Computed values

B3 MgTe, lattice fixed to that of MnTe | r²SCAN (remark: without LO-TO splitting) | highest-frequency Γ mode without LO–TO splitting: 253 cm⁻¹ [experiment: unstrained MgTe (phase not stated): zone-centre TO phonon = 235 cm⁻¹ (300 K, Raman spectroscopy)]
ZrTi5O3 in P31m | SevenNet-0 (machine-learned potential) (remark: without LO-TO splitting) | highest-frequency Γ mode without LO–TO splitting: 423 cm⁻¹
CuTl3Sb2Te2 in P-4m2 | r²SCAN (remark: without LO-TO splitting) | highest-frequency Γ mode without LO–TO splitting: 147 cm⁻¹
V2ZrC2 in Immm, #71, lattice fixed to that of TiV2C2 | PBEsol (remark: without LO-TO splitting) | highest-frequency Γ mode without LO–TO splitting: 755 cm⁻¹
ordered In0.25Ga0.5Al0.25Sb in I-4, #82, +3% strain along the [110] axis, no transverse cell relaxation | PBEsol (remark: without LO-TO splitting) | highest-frequency Γ mode without LO–TO splitting: 287 cm⁻¹
Cd2STe in Pmn21, at 1.5 GPa | HSE06 (remark: without LO-TO splitting) | highest-frequency Γ mode without LO–TO splitting: 278 cm⁻¹
ordered Sr0.5Ca0.5FBr in P-1, #2 | r²SCAN (remark: without LO-TO splitting) | highest-frequency Γ mode without LO–TO splitting: 414 cm⁻¹
NaInO2 in P63/mmc, on the lattice of NaYO2 | r²SCAN (remark: without LO-TO splitting) | highest-frequency Γ mode without LO–TO splitting: 467 cm⁻¹